First-principles data

(101) surface of α-cristobalite SiO<sub>2</sub> with a single-silanol density of 4.9 nm⁻², Hf atom (in HHfI2S; bonded to S and 2 I, and to 2 O of the surface) of the adsorbed product of the step O-HfI3* + H2S → O-HfI2(SH)* + HI (earlier: HfI4 binds at O-H and loses I as HI), coverage 0.61 per nm² / r²SCAN ΔSCF on r²SCAN+rVV10 geometries (remark: its lab check passed, but had no case like this; its calibration, in a metal, may not carry over; the product may have lower forms; less sure for a transition metal in a compound) / binding energy E<sub>b</sub> of the hafnium 4f7/2 level with respect to the vacuum level of the surface without adsorbates (calibrated to one measured line) 22.73 eV
CuAl in #12, Cu on the Al site, site of multiplicity 2 and symmetry 2/m, cell with β = 125° / PBEsol + dilute-defect thermodynamics (remark: not checked against measurements) / E<sub>f</sub>^eff (300 °C, stoichiometric) 0.39 eV / effective defect formation energy E<sub>f</sub>,eff from the local Arrhenius slope of concentration at 300 °C, off-stoichiometric with 0.2 at.% excess Al 0.98 eV / effective defect formation energy E<sub>f</sub>,eff from the local Arrhenius slope of concentration at 300 °C, off-stoichiometric with 0.2 at.% excess Cu -0.01 eV
Fd-3m Si with [In_Si] = 1.5×10²¹ cm⁻³ (3.12% of lattice sites), periodic array of neutral dopants, at the undoped r2SCAN lattice, no spin-orbit coupling / TASK on r²SCAN geometries (remark: not checked against measurements; the mass is rough, as the band is strongly mixed) / Fermi-surface band velocity as a fraction of the undoped band's, corrected for folding by the dopant superlattice 0.99
c-elemental silicon, vacancy, net spin 0 μB at charge 0 and 1 μB at charge -1 / HISS + one-dimensional multiphonon theory with HSE06 coupling (remark: the spin is unsure; a lower electronic state was found; from an extrapolated curve; such values missed their lab check badly, and real capture can be far faster) / direct multiphonon electron capture cross-section at room temperature, charge state 0 6.1e-16 cm²